Calculated properties

stibnite antimony trisulfide (#62), F substituting for S, at the 4c position, 3 × Sb at ⟨d⟩ = 2.75 Å by r2SCAN+rVV10 => Bader charge of the F atom (defect charge +1) -0.77 e, Bader charge of the F atom (defect charge -1) -0.79 e
Ga7AlAs8 (F-43m), interstitial F, an ordered alloy by r²SCAN => Bader charge of the F atom (defect charge +1) -0.86 e, Bader charge of the F atom (defect charge -1) -0.93 e